First-principles data

## diamond-cubic Ge (#227), magnesium on a lattice site, charge state -2, free-carrier scattering neglected
PBEsol (partly with r²SCAN force constants) + T-matrix and Boltzmann transport results
remark: the same calculation in r2SCAN missed its lab check on dopants that give free carriers; the host's gap nearly or wholly closes in this functional; sensitive to a small gap between the defect's levels
κL at room temperature with 1 × 10¹⁷ defects/cm³: 49.8 W m-1 K-1
kL (300 K, defect conc. 1e18 cm⁻³): 48.9 W m-1 K-1
kL (300 K, defect conc. 1e19 cm⁻³): 43.2 W m-1 K-1
κ_latt(300 K) at a defect concentration of 1×10²⁰ cm⁻³: 28.0 W m-1 K-1
lattice thermal conductivity at room temperature for a defect concentration of 1 × 10²¹ cm⁻³: 11.8 W m-1 K-1

## c-Si, sodium interstitial, charge state +1, free-carrier scattering neglected
r²SCAN + T-matrix and Boltzmann transport results
remark: this method missed its lab check on dopants that give free carriers
κL at room temperature with 1 × 10¹⁷ defects/cm³: 165 W m-1 K-1
kL (300 K, defect conc. 1e18 cm⁻³): 164 W m-1 K-1
kL (300 K, defect conc. 1e19 cm⁻³): 154 W m-1 K-1
κ_latt(300 K) at a defect concentration of 1×10²⁰ cm⁻³: 113 W m-1 K-1
lattice thermal conductivity at room temperature for a defect concentration of 1 × 10²¹ cm⁻³: 56.5 W m-1 K-1

## wurtzite ZnO
r²SCAN + Boltzmann transport (3- and 4-phonon and isotope scattering) results
remark: not checked against measurements
κL (⊥ c, 300 K): 46.5 W m-1 K-1
κph(300 K) along c: 51.2 W m-1 K-1
experiment: thermal conductivity = 54 W/(m K) (single crystal, along c, 300 K)

## β-Si3N4, hafnium atom occupying a silicon lattice site, neutral defects, 1 × 10²⁰ cm⁻³, directionally averaged
r²SCAN + T-matrix and Boltzmann transport results
remark: this method missed its lab check; this method makes the pure crystal's conductivity far too high
lattice thermal conductivity at room temperature with defect scattering from the mass difference only: 69.0 W m-1 K-1
κ_lat at room temperature with the defect modeled as a pure force-constant perturbation: 97.9 W m-1 K-1

## C (#227), sulfur on a lattice site, charge state +2, free-carrier scattering neglected
r²SCAN + T-matrix and Boltzmann transport results
remark: this method missed its lab check on dopants that give free carriers
κL at room temperature with 1 × 10¹⁷ defects/cm³: 2330 W m-1 K-1
kL (300 K, defect conc. 1e18 cm⁻³): 2250 W m-1 K-1
kL (300 K, defect conc. 1e19 cm⁻³): 1810 W m-1 K-1
κ_latt(300 K) at a defect concentration of 1×10²⁰ cm⁻³: 968 W m-1 K-1
lattice thermal conductivity at room temperature for a defect concentration of 1 × 10²¹ cm⁻³: 403 W m-1 K-1

## 4H-SiC (P63mc), Co on Si's site, 4H polytype, hexagonal (h) Si site, charge -2, 3 unpaired electrons, no free-carrier scattering, 1e20 defects/cm³, averaged over directions
HSE06 (partly with r²SCAN force constants) + T-matrix and Boltzmann transport results
remark: the same calculation in r2SCAN missed its lab check on dopants that give free carriers; the defect's scattering is probably a little low; leaves out scattering by the defect's spin or reorientation; from a small supercell, whose images affect the defect strongly
κ_lat at room temperature with the defect modeled as a pure force-constant perturbation: 322 W m-1 K-1

## MgO (Fm-3m), B on Mg's site, charge +1, B relaxed off the site, no free-carrier scattering, 1e20 defects/cm³
PBEsol (partly with r²SCAN force constants) + T-matrix and Boltzmann transport results
remark: the same calculation in r2SCAN missed its lab check on dopants that give free carriers
lattice thermal conductivity at room temperature with defect scattering from the mass difference only: 51.7 W m-1 K-1

## wurtzite AlN (#186), zinc interstitial, q = +2, without phonon-carrier scattering, orientational average
r²SCAN + T-matrix and Boltzmann transport results
remark: this method missed its lab check on dopants that give free carriers; the defect's scattering is probably a little low
κL at room temperature with 1 × 10¹⁷ defects/cm³: 343 W m-1 K-1
kL (300 K, defect conc. 1e18 cm⁻³): 330 W m-1 K-1
kL (300 K, defect conc. 1e19 cm⁻³): 262 W m-1 K-1
κ_latt(300 K) at a defect concentration of 1×10²⁰ cm⁻³: 121 W m-1 K-1
lattice thermal conductivity at room temperature for a defect concentration of 1 × 10²¹ cm⁻³: 38.3 W m-1 K-1

## ZnInGaO4 (R3m), V on Ga's site, ordered model, charge +2, no free-carrier scattering, 1e20 defects/cm³, averaged over directions
r²SCAN + T-matrix and Boltzmann transport results
remark: this method missed its lab check on dopants that give free carriers; the real, disordered material conducts heat much less well
lattice thermal conductivity at room temperature with defect scattering from the mass difference only: 24.6 W m-1 K-1

## beta-Ga2O3 (#12), titanium atom occupying a gallium lattice site, defect density 1e20 cm⁻³, oct. Ga site, defect charge +1, no ph-e scattering, b < c < a setting
PBEsol (partly with r²SCAN force constants) + T-matrix and Boltzmann transport results
remark: the same calculation in r2SCAN missed its lab check on dopants that give free carriers; the defect's scattering is probably a little low; the change in the bonds probably reaches beyond the atoms calculated
κL along a at room temperature: 12.3 W m-1 K-1
κL along b at room temperature: 20.3 W m-1 K-1
phonon thermal conductivity normal to the (001) plane at room temperature: 16.1 W m-1 K-1

## m-HfO2, lithium interstitial, 1 × 10²⁰ defects per cm³ in the +1 charge state, phonon-carrier scattering not included, axes chosen so that a < b < c
r²SCAN + T-matrix and Boltzmann transport results
remark: this method missed its lab check on dopants that give free carriers; the defect's scattering is probably a little low; the host's anharmonic force constants fit less well than usual
κL along a at room temperature: 12.2 W m-1 K-1
κL along b at room temperature: 13.2 W m-1 K-1
phonon thermal conductivity normal to the (001) plane at room temperature: 10.3 W m-1 K-1

## zinc-blende AlP, magnesium atom occupying an aluminum lattice site, charge state -1, free-carrier scattering neglected
HSE06 (partly with r²SCAN force constants) + T-matrix and Boltzmann transport results
remark: the same calculation in r2SCAN missed its lab check on dopants that give free carriers; the defect's scattering is probably a little low
κL at room temperature with 1 × 10¹⁷ defects/cm³: 105 W m-1 K-1
kL (300 K, defect conc. 1e18 cm⁻³): 105 W m-1 K-1
kL (300 K, defect conc. 1e19 cm⁻³): 99.8 W m-1 K-1
κ_latt(300 K) at a defect concentration of 1×10²⁰ cm⁻³: 74.9 W m-1 K-1
lattice thermal conductivity at room temperature for a defect concentration of 1 × 10²¹ cm⁻³: 36.2 W m-1 K-1

## zinc-blende GaP (#216), hydrogen interstitial, charge state -1, free-carrier scattering neglected
PBEsol (partly with r²SCAN force constants) + T-matrix and Boltzmann transport results
remark: the same calculation in r2SCAN missed its lab check on dopants that give free carriers; the defect's scattering is probably a little low; may not be converged in the phonon mesh
κL at room temperature with 1 × 10¹⁷ defects/cm³: 96.0 W m-1 K-1
kL (300 K, defect conc. 1e18 cm⁻³): 89.5 W m-1 K-1
kL (300 K, defect conc. 1e19 cm⁻³): 67.2 W m-1 K-1
κ_latt(300 K) at a defect concentration of 1×10²⁰ cm⁻³: 35.3 W m-1 K-1
lattice thermal conductivity at room temperature for a defect concentration of 1 × 10²¹ cm⁻³: 15.0 W m-1 K-1

## alpha-Al2O3 (#167), tantalum atom occupying an aluminum lattice site, defect charge +2, conc. 1E20 cm-3, w/o free-carrier scattering, directional avg.
r²SCAN + T-matrix and Boltzmann transport results
remark: this method missed its lab check on dopants that give free carriers; the defect's scattering is probably a little low; may not be converged in the phonon mesh
κ_lat at room temperature with the defect modeled as a pure force-constant perturbation: 33.0 W m-1 K-1

## wurtzite InN, antimony atom occupying an indium lattice site, defect charge +2, conc. 1E20 cm-3, w/o free-carrier scattering, directional avg.
r²SCAN + T-matrix and Boltzmann transport results
remark: this method missed its lab check on dopants that give free carriers; the defect's scattering is probably a little low
phonon thermal conductivity at room temperature with mean free paths limited to 20 nm by boundary scattering: 10.8 W m-1 K-1
phonon thermal conductivity at room temperature with mean free paths limited to 100 nm by boundary scattering: 26.3 W m-1 K-1
phonon thermal conductivity at room temperature with mean free paths limited to 1000 nm by boundary scattering: 52.3 W m-1 K-1

## c-In2O3, iron interstitial, q = +2, S = 4/2, without phonon–carrier scattering, n_def = 1×10²⁰ cm⁻³
PBEsol (partly with r²SCAN force constants) + T-matrix and Boltzmann transport results
remark: the same calculation in r2SCAN missed its lab check on dopants that give free carriers; the defect's scattering is probably a little low; leaves out scattering by the defect's spin or reorientation; may not be converged in the phonon mesh; rough, as an atom is too loosely held to be harmonic
phonon thermal conductivity at room temperature with mean free paths limited to 20 nm by boundary scattering: 2.90 W m-1 K-1
phonon thermal conductivity at room temperature with mean free paths limited to 100 nm by boundary scattering: 4.07 W m-1 K-1
phonon thermal conductivity at room temperature with mean free paths limited to 1000 nm by boundary scattering: 5.81 W m-1 K-1

## rutile SnO2 (P42/mnm), H on O's site, charge +1, no free-carrier scattering, 1e20 defects/cm³, averaged over directions
HSE06 (partly with r²SCAN force constants) + T-matrix and Boltzmann transport results
remark: the same calculation in r2SCAN missed its lab check on dopants that give free carriers
lattice thermal conductivity at room temperature with defect scattering from the mass difference only: 47.3 W m-1 K-1

## zinc-blende InP, hydrogen atom occupying a phosphorus lattice site, charge state +2, off-center H, free-carrier scattering neglected, defect concentration 1×10²⁰ cm⁻³
HSE06 (partly with r²SCAN force constants) + T-matrix and Boltzmann transport results
remark: the same calculation in r2SCAN missed its lab check on dopants that give free carriers; the defect's scattering is probably a little low
κ_lat at room temperature with the defect modeled as a pure force-constant perturbation: 15.8 W m-1 K-1

## hexagonal GaN, gadolinium atom occupying a gallium lattice site, neutral defects, 1 × 10²⁰ cm⁻³, directionally averaged
HSE06 (partly with r²SCAN force constants) + T-matrix and Boltzmann transport results
remark: the same calculation in r2SCAN missed its lab check; from a small supercell, whose images affect the defect strongly
lattice thermal conductivity at room temperature with defect scattering from the mass difference only: 131 W m-1 K-1
κ_lat at room temperature with the defect modeled as a pure force-constant perturbation: 130 W m-1 K-1

## zinc-blende GaAs (F-43m), Se on As's site, charge +1, no free-carrier scattering, 1e20 defects/cm³
PBEsol (partly with r²SCAN force constants) + T-matrix and Boltzmann transport results
remark: the same calculation in r2SCAN missed its lab check on dopants that give free carriers; the defect's scattering is probably a little low
κ_lat at room temperature with the defect modeled as a pure force-constant perturbation: 32.8 W m-1 K-1

## wurtzite BeO, silicon atom occupying a beryllium lattice site, neutral charge state, isotropic average
r²SCAN + T-matrix and Boltzmann transport results
remark: this method missed its lab check
κL at room temperature with 1 × 10¹⁷ defects/cm³: 353 W m-1 K-1
kL (300 K, defect conc. 1e18 cm⁻³): 345 W m-1 K-1
kL (300 K, defect conc. 1e19 cm⁻³): 287 W m-1 K-1
κ_latt(300 K) at a defect concentration of 1×10²⁰ cm⁻³: 125 W m-1 K-1
lattice thermal conductivity at room temperature for a defect concentration of 1 × 10²¹ cm⁻³: 29.5 W m-1 K-1

## zinc-blende AlAs (#216), oxygen atom occupying an arsenic lattice site, charge state +1, off-center O, free-carrier scattering neglected, defect concentration 1×10²⁰ cm⁻³
r²SCAN + T-matrix and Boltzmann transport results
remark: this method missed its lab check on dopants that give free carriers
lattice thermal conductivity at room temperature with defect scattering from the mass difference only: 59.8 W m-1 K-1